Calculated properties

Crystal & System & Method & Remark & Core-level Ga 2p binding-energy shift (relative to its element's mean in the defect-free film) [eV] \\
\hline
low-density a-InGaZnO$_4$ (ρ = 5.53 g/cm³) & Ga atom (neighbours O at 1.80, 1.82 and 1.95 Å; H at 1.59 Å; nearest metal Zn at 3.00 Å; 1.59 Å from the defect) at an O vacancy holding one H (charge -1; as H on metal; the missing O was bonded to 1 Ga and 2 Zn; nearest metals Ga at 1.8 Å, Zn at 2.1 Å, Zn at 2.6 Å, In at 2.9 Å and Ga at 3.1 Å) & LAK ΔSCF on r²SCAN geometries & not checked against measurements; a learned potential made the glass; the structure isn't a minimum in HSE06; it may ionize in a larger cell; metals trap two of the electrons, and in HSE06 such forms are almost never as stable as charge +1; includes a lasting rearrangement of the glass; without the cell's charged background, about 0.2 eV higher per unit of positive charge & -0.14 \\